Computed values

Task: estimate the HSE06 hybrid DFT result for CoF3 (space group C2/m).
Answer: magnetic moment per atom 0.0 μB per atom